Within PBE0-D3(BJ)//ωB97X-D3(BJ), gaseous IrHCl3I (remark: the singlet is spin-contaminated, so the true gap may be twice this; strong spin-orbit coupling is left out) is found to have a singlet–triplet splitting E(S) − E(T) of 5.2 kJ mol⁻¹.
gaseous RhClF2 was studied in PBE0-D3(BJ)//ωB97X-D3(BJ) (remark: the singlet is spin-contaminated, so the true gap may be twice this), where its singlet–triplet splitting E(S) − E(T) equals 32.9 kJ mol⁻¹.